Simulation summary

hydroxyl-terminated bixbyite Y2O3(111) with 3.1 bridging OH groups per square nanometer, Cl atom (in Cl3Ti; bonded to Ti, and to 2 Y of the surface; one of 2 alike) of the adsorbed product of the step O-H* + TiCl4 → O-TiCl3* + HCl, at a coverage of 0.52/nm² by r2SCAN ΔSCF on r2SCAN+rVV10 geometries (remark: its lab check passed, but had no case like this; the product may have lower forms) -> core-level Cl 2p3/2 binding energy (from the vacuum level of the adsorbate-free surface, calibrated to one measured line) 202.72 eV
substitutional Ru on the W site with an adjacent H adatom in freestanding single-layer 2H-WS2 by HSE06 hybrid DFT (remark: such values missed their lab check) -> transition level above valence band (+1/0) 0.98 eV, transition level below conduction band (+1/0) 1.38 eV, transition level relative to the vacuum level (+1/0) -5.13 eV, transition level above valence band (0/-1) 1.87 eV, transition level below conduction band (0/-1) 0.49 eV, transition level relative to the vacuum level (0/-1) -4.25 eV
bare α-MoO3(010), ligand transfer O* + SOBr2 → O-SOBr* + Br*, which hands Br to a top Mo atom (originally bonded to 6 O), 1.29 nm² cell by rev-vdW-DF2//r2SCAN+rVV10 (remark: not checked against measurements; the slab may be too thin) -> adsorption energy before reaction (negative if bound) -0.30 eV, reaction energy (from the separated reactants to the product) 1.18 eV
SrO-terminated tetragonal SrTiO3(001), hydroxylated, bearing 3.3 μ2-OH between Sr pairs and 3.3 lattice OH per nm², etch step *Ti + *OH + HF(g) + HF(g) → *Ti-F + HF(g) + H2O(g) (HF turning OH into H2O, with a second HF as the proton's relay, with its F going to Ti), simulation cell with a 1.21 nm² cross-section parallel to the surface by r2SCAN+rVV10 (remark: not checked against measurements; the surface is metastable, as it has a lower form) -> reaction energy (from the separated reactants to the separated products) -0.31 eV
one C atom on free-standing graphene with a Stone-Thrower-Wales defect by r2SCAN+rVV10 (remark: barely checked against measurements; bonds of the sheet break open; new bonds form within the sheet) -> energy relative to an adatom on the pristine sheet (at its deepest site) -5.29 eV
the reaction 2 MoOCl4(g) + 3 H2(g) → Mo(s) + MoO2Cl2(g) + 6 HCl(g) by optB88-vdW//rev-vdW-DF2 (remark: this method missed its lab check, putting depositions too far uphill) -> electronic reaction energy 1.47 eV, reaction free energy with each gas at 1 bar (200 °C) -0.04 eV, reaction free energy with each gas at 1 bar (300 °C) -0.36 eV, reaction free energy with each gas at 1 bar (400 °C) -0.66 eV
amorphous In-Ga-Zn oxide (In:Ga:Zn = 1:2:1), O atom (bonded to 1 In, 1 Ga and 1 Zn; 2.41 Å from the defect) at an O vacancy with two H 2.2 and 4.7 Å away (charge +2; as one H on metal and a hydroxyl; the missing O was bonded to 2 In, 1 Ga and 1 Zn; the metals nearest to the vacant site are Zn at 2.0 Å, Ga at 2.1 Å, In at 2.5 Å, In at 2.9 Å and Ga at 3.2 Å) by r2SCAN meta-GGA (remark: not checked against measurements; a learned potential made the glass; without the cell's charged background, about 0.2 eV higher per unit of positive charge; with the core hole its sign may differ) -> initial-state O 1s binding-energy shift (relative to its element's mean in the defect-free film) -0.37 eV, initial-state O 1s binding-energy shift (relative to the same atom without the defect) 0.05 eV
Ge(111) with every atop Ge site capped by one H atom, ordered monolayer of the alkyne C12H5F17 (Ge-H* + R-C≡CH → Ge-CH=CHR*, R = 1H,1H,2H,2H-perfluorodecyl), packing density 2.89 molecules/nm², 2 per supercell by BEEF-vdW on rev-vdW-DF2 geometries (remark: not checked against measurements) -> reaction energy per molecule (from the uncoated surface and the gas, negative if favourable) -2.65 eV
Cu2O(111) slab with 9.7 HCl per nm² adsorbed on its originally bare surface, removal of one surface atom as H2O(g), simulation cell with a 1.24 nm² cross-section parallel to the surface by HSE06//r2SCAN+rVV10 (remark: not checked against measurements; a rebuilt layer, which a real surface needn't reach; an upper bound) -> removal energy (at the easiest site found, with any ligands taken from the surface) 0.57 eV
romarchite (tin monoxide), F–N complex (F_O–N_O), charge 0, atom: Sn with 1 N at 2.16 Å, 2 O at 2.17 to 2.29 Å and 1 F at 2.44 Å, 2.2 Å from the defect by r2SCAN ΔSCF (remark: such values missed their lab check, which had only other elements) -> core-level Sn 3d binding-energy shift (relative to the perfect crystal) -0.17 eV, initial-state part of the Sn 3d shift (relative to the perfect crystal) -0.06 eV, final-state (screening) part of the Sn 3d shift (relative to the perfect crystal) -0.11 eV
In-Ga-Zn oxide (amorphous, 3:2:1 metal atomic ratio), O atom (bonded to 2 In and 1 Ga; 3.00 Å from the defect) at an O vacancy (charge +2; the missing O was bonded to 2 In, 1 Ga and 1 Zn; nearest metals In at 2.5 Å, Zn at 2.5 Å, In at 2.6 Å, Ga at 3.1 Å and Ga at 3.1 Å) by r2SCAN meta-GGA (remark: such values missed their lab check; a learned potential made the glass) -> quadrupole coupling C_Q of ¹⁷O 6.29 MHz, field-gradient asymmetry η 0.37
La on Al's site in a stack of amorphous Al2O3 between Ru(0001) electrodes, 4.1 Å from the electrode's outer plane at interface 1, in the amorphous Al2O3, at a site bonded to 5 O, 10.5×10¹³ per cm² by r2SCAN meta-GGA (remark: one site in one model; the defect moves or rebonds away from this site; only its sign was checked against measurements) -> shift of the electron barrier (positive if the effective work function rises) 0.29 eV
Ni/Si-terminated NiSi(111) with one Si atom 2.5 Å below the surface replaced by Zr, axis convention b < a < c by r2SCAN+rVV10 on rescaled rev-vdW-DF2 geometries (remark: the same calculation in rev-vdW-DF2 missed its lab check on pure metals; a whole plane shifted sideways, so it may depend on the slab's size) -> substitution energy (Zr taken from solid Zr, Si returned to solid Si) 0.17 eV, segregation energy (from the like site 4.9 Å deep, negative if this site is favored) -0.50 eV
gaseous WO2(OtBu)2, name: bis(tert-butoxo)dioxotungsten by binary-encounter-Bethe (BEB) theory on G0W0 levels//ωB97X-D3(BJ) (remark: not checked against measurements) -> peak total electron-impact ionization cross section 33.4 Å², electron energy at the peak of the ionization cross section 80 eV
tetragonal titanium trialuminide (Al3Ti) (#139), titanium atoms randomly occupying aluminum lattice sites, D022 (TiAl3-type), site fraction 12.0 per 100, equivalent to 16% of Al sites, ferromagnetic initial spin configuration by DFT (PBEsol) (remark: from only two cells; relaxed without spin) -> typical distance from Ti to the nearest Ti 2.80 Å, typical distance from Ti to the nearest Al 2.72 Å, typical distance from Al to the nearest Al 2.74 Å
rock salt GaN with As on 2.08% of the anion sites, stress-free, Ga48N47As cell by DFT (PBEsol) (remark: not checked against measurements) -> lattice constant a 4.250 Å
orthorhombic zirconium disilicide (ZrSi2) (#63), Pd diffusing by the vacancy mechanism, on Si's site, paired with a Si vacancy, axes c < a < b by RPBE on r2SCAN geometries (remark: the same calculation in r2SCAN missed its lab check) -> activation energy of diffusion at a fixed vacancy concentration 1.49 eV
single B_Al defect 2.9 Å beneath the Al-terminated NiAl(100) surface by r2SCAN+rVV10 on rescaled rev-vdW-DF2 geometries (remark: the same calculation in rev-vdW-DF2 missed its lab check on pure metals) -> segregation energy (from the like site 5.7 Å deep, negative if this site is favored) -0.01 eV
amorphous In-Zn oxide (In:Zn = 5:1), O atom (bonded to 4 In at 2.05 to 2.32 Å), defect-free, quenched sample 4 by HSE06 on r2SCAN geometries (remark: such values missed their lab check; a learned potential made the glass) -> quadrupole coupling C_Q of ¹⁷O -2.97 MHz
a-HfO2-coated WSe2 monolayer, O atom (bonded to 4 Hf at 2.12 to 2.26 Å; 2.4 Å from the defect's centre; 6.5 Å into the amorphous HfO2 from the interface) at an O vacancy (charge 0; 4.2 Å into the amorphous HfO2 from the interface) in a stack by PBEsol ΔSCF on HSE06+D3(BJ) geometries (remark: atoms' shifts narrowly missed their lab check; one small model of the interface) -> core-level O 1s binding-energy shift (relative to the mean line inside the amorphous HfO2 without the defect) 0.22 eV, initial-state part of the O 1s shift (relative to the mean line inside the amorphous HfO2 without the defect) 0.28 eV, final-state (screening) part of the O 1s shift (relative to the mean line inside the amorphous HfO2 without the defect) -0.06 eV
Ga dangling bond (backed by three As) after Cl addition, near the Al2O3/In0.5Ga0.5As(110) interface, interface 1 (upper (110) face of In0.5Ga0.5As under Al2O3), 1.1 Å into In0.5Ga0.5As by r2SCAN meta-GGA (remark: one site in one model; shallow levels aren't counted; a lower structure may be missing; the passivant also bonds to other atoms) -> stable charge across the gap of In0.5Ga0.5As 0.00 e
pristine hexagonal La2O3(0001), reaction La(CH3COO)3* + 3 H* (on O) → La vacancy holding 3 H + La(CH3COO)3(g) at a top La atom (originally bonded to 6 O), simulation cell with a 1.20 nm² cross-section parallel to the surface by RPBE//r2SCAN+rVV10 (remark: not checked against measurements; a state may be metastable) -> desorption energy of the etch product 1.13 eV
MgO (Fm-3m), N on O's site next to Na on Mg's site, charge +3, spin 1/2, about C1 symmetry, nucleus: O with 1 N at 1.37 Å and 6 Mg at 2.18 to 2.47 Å, 1.37 Å from the atom with the most spin by HSE06 hybrid DFT -> net p spin on the atom (in its PAW sphere) 0.115 electrons
In-Ga-Zn oxide (amorphous, 1:3:2 metal atomic ratio), Ga atom (with a share of the trapped electrons; neighbours O at 1.87, 1.90 and 1.94 Å; nearest metal Ga at 2.66 Å; 1.6 Å from the defect) at an O vacancy (charge 0; the missing O was bonded to 2 Ga and 1 Zn; nearest metals Ga at 1.5 Å, Ga at 1.6 Å, Zn at 1.9 Å, Ga at 3.5 Å and Zn at 3.5 Å) by HSE06 on r2SCAN geometries (remark: such values missed their lab check; a learned potential made the glass; the sign means little, as η is near 1) -> quadrupole coupling C_Q of ⁷¹Ga 14.0 MHz, field-gradient asymmetry η 0.90
hydroxylated α-Al2O3(0001), with 15.3 bridging OH per nm², reaction O-GaMe2* + H2O → O-GaMe(OH)* + CH4 (co-reactant's ligand exchange; following O-H* + GaMe3 → O-GaMe2* + CH4; the grafted Ga is bonded to one O and one OH of the surface), 1.37 nm² cell by r2SCAN+rVV10 (remark: includes a rearrangement of the surface) -> zero-point correction to the adsorption energy before reaction 0.10 eV
Ga_Si near the a-SiO2/a-InGaZnO4 interface, 4-coordinated site (all O) in amorphous SiO2, 0.3 Å away from interface 2 by r2SCAN meta-GGA (remark: one site in one model; shallow levels aren't counted) -> stable charge with the Fermi level at the VBM of amorphous InGaZnO4 0.00 e, stable charge with the Fermi level at the CBM of amorphous InGaZnO4 -1 e
reaction Al(CH3CH(CH2)CH3)3* → Al(CH3CH(CH2)CH3)2* + CH3CH(CH2)CH3* on Al-terminated θ-CuAl2(001) precovered with 1.1 iPr-amd per nm², 1.83 nm² cell, iPr-amd: N,N'-diisopropylacetamidinate by harmonic transition-state theory on RPBE//rev-vdW-DF2 (remark: the layer rearranges into a higher form than its reference, and a lower one may exist; the barrier may be far too high, as the top wasn't joined to the reactant; any barrier to entering the layer is left out; no saddle, as the path falls straight to the products; may be too fast, as any rise to the separated fragments isn't counted) -> log10 of the reaction probability per collision from the gas (300 °C, if the layer doesn't block it) -34.9
As dangling bond (backed by two Ga) with S in place of the As near the interface of Al2O3 on As-terminated GaAs(001), d = 0.7 Å into GaAs, interface 1: upper As-term. GaAs(001)/Al2O3 by TASK (remark: one site in one model; shallow levels aren't counted) -> stable charge across the gap of GaAs 0.00 e
SiGe (F-43m) with Zn replacing 3.12% of the Ge atoms (7.3×10²⁰ cm⁻³), ordered alloy, neutral dopants in a periodic supercell, undoped r2SCAN lattice parameters, without SOC by r2SCAN meta-GGA (remark: not checked against measurements) -> energy of the conduction valley at L relative to the band edge (undoped host) 0.421 eV, change on doping in the energy of the conduction valley at L relative to the band edge 0.012 eV
fragmentation of surface-bound Al(CH3)2Cl into Al(CH3)Cl and CH3 adsorbates on Al-terminated RuAl(100) after preadsorption of 13.0 × 10¹⁴ F atoms/cm², 1.07 nm² of surface per periodic cell by r2SCAN+rVV10//rev-vdW-DF2 (remark: the same calculation in rev-vdW-DF2 missed its lab check on clean surfaces' barriers; the barrier may be too high, as the path starts above the reactants' lowest state; the surface itself rearranges; the layer rearranges into a higher form than its reference, and a lower one may exist; it binds differently on the clean surface) -> energy of the transition state less that on the clean surface, both relative to the gas -0.09 eV
low-density amorphous InGaZnO4 (5.24 g/cm³), O atom (bonded to 1 In, 1 Ga and 1 Zn; 3.09 Å from the defect) at an O vacancy with one H 2.4 Å away (charge -1; as H on metal; the missing O was bonded to 1 Ga and 2 Zn; the metals nearest to the vacant site are Zn at 1.5 Å, Ga at 1.6 Å, Zn at 1.6 Å, Zn at 3.5 Å and Ga at 3.6 Å) by LAK on r2SCAN geometries (remark: such values missed their lab check; a learned potential made the glass; metals trap two of the electrons, and in HSE06 such forms are almost never as stable as charge +1) -> quadrupole coupling C_Q of ¹⁷O 4.74 MHz
gaseous CrO2Et2, name: diethyldioxochromium by ωB97M-V//ωB97X-D3(BJ) (remark: not checked against measurements; the double hybrid and the other functionals disagree) -> vertical ionization energy 10.21 eV